Computed values

| Formula | Symmetry | System | Theory | Remark | Result |
|---|---|---|---|---|---|
| hafnium nitride | Fm-3m | vacancy-assisted Ga migration, at a N lattice site with a paired N vacancy, rich limits bounded by the pure elements or by spontaneously forming vacancies, no competing compounds included | r2SCAN | this method missed its lab check; diffusion in real samples may be far faster | Hf-rich activation energy for diffusion via equilibrium vacancies 3.22 eV; N-rich activation energy for diffusion via equilibrium vacancies 4.10 eV |
| Ni$_2$Al$_3$ | P-3m1 | vacancy-assisted Hf migration, at an Al lattice site with a paired Al vacancy, rich limits bounded by the pure elements or by spontaneously forming vacancies, no competing compounds included | r2SCAN | this method missed its lab check; an upper bound; diffusion in real samples may be far faster | Ni-rich activation energy for diffusion via equilibrium vacancies 2.74 eV; Al-rich activation energy for diffusion via equilibrium vacancies 3.81 eV |
| ScAl | Pm-3m | Cr migration by the vacancy mechanism, on Al's site, paired with a vacancy of Al, rich limits set by the pure elements or spontaneous vacancies, ignoring other compounds | r2SCAN | this method missed its lab check; the whole cell distorts, so it may depend on the cell's size; an upper bound; diffusion in real samples may be far faster | Sc-rich activation energy for diffusion via equilibrium vacancies 3.29 eV; Al-rich activation energy for diffusion via equilibrium vacancies 4.27 eV |
| Ti$_2$CN | I4$_1$/amd | vacancy-assisted Bi migration, ordered-alloy cell, substitutional defect at Ti as a complex with a Ti monovacancy | RPBE on r2SCAN geometries | the same calculation in r2SCAN missed its lab check; diffusion in real samples may be far faster | diffusion activation energy at the equilibrium vacancy concentration, bulk Ti reference 8.76 eV |
| titanium nitride | Fm-3m | vacancy-assisted Ga migration, at a N lattice site with a paired N vacancy, rich limits bounded by the pure elements or by spontaneously forming vacancies, no competing compounds included | optB86b-vdW on r2SCAN geometries | the same calculation in r2SCAN missed its lab check; diffusion in real samples may be far faster | Ti-rich activation energy for diffusion via equilibrium vacancies 2.83 eV; N-rich activation energy for diffusion via equilibrium vacancies 5.34 eV |
| W | Pm-3n | Ti migration by the vacancy mechanism, on W's site, paired with a vacancy of W | PBEsol on r2SCAN geometries | the same calculation in r2SCAN missed its lab check on differences between solutes | activation energy for diffusion including vacancy formation, thermal equilibrium vacancies 6.63 eV; activation energy of diffusion at a fixed vacancy concentration 2.88 eV |
| zirconium disilicide | Cmcm | vacancy-assisted Zn migration, on Si's site, paired with a Si vacancy, axes c < a < b, rich limits from the pure elements or spontaneous vacancy formation, competing phases ignored | PBEsol on r2SCAN geometries | the same calculation in r2SCAN missed its lab check; diffusion in real samples may be far faster | Zr-rich activation energy for diffusion via equilibrium vacancies 1.48 eV; Si-rich activation energy for diffusion via equilibrium vacancies 2.62 eV |
| nickel disilicide | Fm-3m | vacancy-assisted Ca migration, at a Si lattice site with a paired Si vacancy, rich limits bounded by the pure elements or by spontaneously forming vacancies, no competing compounds included | optB86b-vdW on r2SCAN geometries | the same calculation in r2SCAN missed its lab check; diffusion in real samples may be far faster | Ni-rich activation energy for diffusion via equilibrium vacancies 0.77 eV; Si-rich activation energy for diffusion via equilibrium vacancies 1.26 eV |
| molybdenum disilicide | I4/mmm | vacancy-assisted Os migration, at a Mo lattice site with a paired Mo vacancy, rich limits bounded by the pure elements or by spontaneously forming vacancies, no competing compounds included | optB86b-vdW on r2SCAN geometries | the same calculation in r2SCAN missed its lab check; may not be converged with the cell's size; an upper bound; diffusion in real samples may be far faster | Mo-rich activation energy for diffusion via equilibrium vacancies 9.34 eV; Si-rich activation energy for diffusion via equilibrium vacancies 7.96 eV |
| purple plague | Fm-3m | vacancy-assisted Os migration, at an Al lattice site with a paired Al vacancy, rich limits bounded by the pure elements or by spontaneously forming vacancies, no competing compounds included | PBEsol on r2SCAN geometries | the same calculation in r2SCAN missed its lab check; diffusion in real samples may be far faster | Au-rich activation energy for diffusion via equilibrium vacancies 2.05 eV; Al-rich activation energy for diffusion via equilibrium vacancies 2.73 eV |
| rhodium | Fm-3m | vacancy-assisted Os migration, substitutional on the Rh site, paired with V_Rh | optB86b-vdW on r2SCAN geometries | the same calculation in r2SCAN missed its lab check on differences between solutes | activation energy for diffusion including vacancy formation, thermal equilibrium vacancies 4.59 eV; activation energy of diffusion at a fixed vacancy concentration 2.55 eV |
| ditungsten carbide | P-31m | vacancy-assisted In migration, at a W lattice site with a paired W vacancy, rich limits bounded by the pure elements or by spontaneously forming vacancies, no competing compounds included | optB86b-vdW on r2SCAN geometries | the same calculation in r2SCAN missed its lab check; diffusion in real samples may be far faster | W-rich activation energy for diffusion via equilibrium vacancies 4.41 eV; C-rich activation energy for diffusion via equilibrium vacancies 4.33 eV |
| PtAl2 | Fm-3m | Be migration by the vacancy mechanism, on Al's site, paired with a vacancy of Al, rich limits set by the pure elements or spontaneous vacancies, ignoring other compounds | RPBE on r2SCAN geometries | the same calculation in r2SCAN missed its lab check; diffusion in real samples may be far faster | Pt-rich activation energy for diffusion via equilibrium vacancies 1.62 eV; Al-rich activation energy for diffusion via equilibrium vacancies 2.94 eV |
| Nb$_4$N$_3$ | I4/mmm | vacancy-assisted Pd migration, at a Nb lattice site with a paired Nb vacancy, rich limits bounded by the pure elements or by spontaneously forming vacancies, no competing compounds included | RPBE on r2SCAN geometries | the same calculation in r2SCAN missed its lab check; diffusion in real samples may be far faster | Nb-rich activation energy for diffusion via equilibrium vacancies 4.33 eV; N-rich activation energy for diffusion via equilibrium vacancies 2.96 eV |
| molybdenum monocarbide | P-6m2 | vacancy-assisted Re migration, at a Mo lattice site with a paired Mo vacancy, rich limits bounded by the pure elements or by spontaneously forming vacancies, no competing compounds included | RPBE on r2SCAN geometries | the same calculation in r2SCAN missed its lab check; a structure wasn't relaxed in its final electronic state; diffusion in real samples may be far faster | Mo-rich activation energy for diffusion via equilibrium vacancies 8.68 eV; C-rich activation energy for diffusion via equilibrium vacancies 8.31 eV |
| aluminum | Fm-3m | vacancy-assisted Cu migration, substitutional on the Al site, paired with V_Al | r2SCAN | this method missed its lab check on differences between solutes | activation energy for diffusion including vacancy formation, thermal equilibrium vacancies 1.38 eV; activation energy of diffusion at a fixed vacancy concentration 0.65 eV |